Q: What does optB88-vdW//rev-vdW-DF2 give for the reaction Ir(cod)(Cp)* → Ir(Cp)* + cod* on Ir(111) precovered with 5.6 NH per nm² (1.61 nm² cell, cod: 1,5-cyclooctadiene) (remark: the same calculation in rev-vdW-DF2 missed its lab check on clean surfaces' barriers; the layer has a lower arrangement that the search missed; the search may have missed a lower arrangement of the layer; DFT didn't follow the whole path)?
A: The activation barrier from the adsorbed reactant is 2.14 eV and the energy of the transition state relative to the gas-phase reactant is 0.91 eV.